[HSE06 on r2SCAN geometries] reduced-density amorphous InGaZnO4 (ρ = 4.75 g cm⁻³), In atom (neighbours O at 2.06, 2.14, 2.14, 2.17 and 2.26 Å; nearest metal Zn at 3.20 Å; 5.04 Å from the defect) at an O vacancy (charge +1; the missing O was bonded to 1 In, 1 Ga and 1 Zn; nearest metals In at 1.7 Å, Zn at 1.9 Å, Ga at 2.7 Å, Zn at 2.9 Å and Zn at 3.6 Å) (remark: a learned potential made the glass; this form is never the stable one in HSE06): integrated s spin density within the atom's PAW sphere = 0.005 electrons, np↑ − np↓ within the atomic PAW sphere = 0.002 electrons, d-projected spin population within the atomic PAW sphere = 0.001 electrons